Calculated properties

formula & system & method & remark & result \\
\hline
reaction Rh(C2H4)2(acac)* → Rh(CH3C(O)CHC(CH2)O)(C2H4)2* + H* on Rh(111) precovered with 10.2 O per nm² & 1.57 nm² cell, acac: acetylacetonate & rev-vdW-DF2 & this method missed its lab check on clean surfaces' barriers; any barrier to entering the layer is left out & apparent activation energy relative to the gas-phase reactant -0.27 eV \\
transfer of one hydrogen atom from HCOOH* to the surface, leaving COOH*, on Ir(111) initially covered with 1.2 EtCp groups/nm² & in-plane cell area 1.61 nm² & r2SCAN+rVV10//rev-vdW-DF2 & the same calculation in rev-vdW-DF2 missed its lab check on clean surfaces' barriers; any barrier to entering the layer is left out & apparent activation energy relative to the gas-phase reactant -0.27 eV \\
surface reaction SiH(CH$_3$)$_3$_ads → Si(CH$_3$)$_3$_ads + H_ads on Mo(110) with 2.9 × 10¹⁴ cm⁻² of preadsorbed (CH$_3$)$_3$CN & in-plane cell area 1.75 nm² & optB88-vdW//rev-vdW-DF2 & the same calculation in rev-vdW-DF2 missed its lab check on clean surfaces' barriers; any barrier to entering the layer is left out; the saddle is mainly another motion than the bond's breaking & apparent activation energy relative to the gas-phase reactant 0.10 eV \\
reaction Ru(dmbd)(CO)3* → Ru(dmbd)(CO)2* + CO* on Ru(0001) precovered with 7.5 NH per nm² & 1.59 nm² cell, dmbd: 2,3-dimethylbutadiene & rev-vdW-DF2 & this method missed its lab check on clean surfaces' barriers; the layer has a lower arrangement that the search missed & apparent activation energy relative to the gas-phase reactant -2.82 eV; TS energy shift, covered minus clean surface, gas-referenced 0.75 eV \\